Computed values

| formula | system | theory | migration energy of interstitial copper from a machine-learned potential [eV] | MLFF-predicted migration energy E_m for 3D diffusion of Cu_i [eV] |
|---|---|---|---|---|
| MgAl2O4 spinel | ion: Cu, by: interstitial | the learned potential PET-MAD (on structures that it relaxed and DFT didn't) | 0.07 | 0.07 |